| Crystal | Space group | System | Functional | Remark | Isotropic HFCC for ¹³C [MHz] | Dipolar ¹³C hyperfine coupling constant T (A∥ = a_iso + 2T) [MHz] | Spin density integrated over the atom's Voronoi cell [electrons] |
|---|---|---|---|---|---|---|---|
| 4H-SiC | P63mc | Ga on Si's site next to interstitial F, 4H polytype, charge -1, spin 1/2, on the hexagonal site of Si, about C1 symmetry, nucleus: C with 3 Si at 1.85 to 1.87 Å and 1 Ga at 1.93 Å, 3.45 Å from the atom with the most spin | PBEsol on HSE06 geometries | this charge is never the stable one | 8.44 | 5.59 | 0.052 |
| C | No. 227 | point defect Co_C, charge 0, spin 1/2, about C2v symmetry, nucleus: C with 4 C at 1.53 to 1.55 Å, 3.84 Å from the atom with the most spin, mean of 4 alike | PBEsol on HSE06 geometries | - | 7.85 | 1.19 | 0.008 |